rev-vdW-DF2 predicts that Br at the S position (site 4 of 4) in CuTa<sub>2</sub>S<sub>4</sub> (space group P3m1) (substitution level 1/16) has a substitution energy of 1.08 eV.
MS0 gives Se at the Te position (site 2 of 2) in scandium monotelluride (space group P6<sub>3</sub>/mmc) (substitution level 1/16) a substitution energy of -0.67 eV.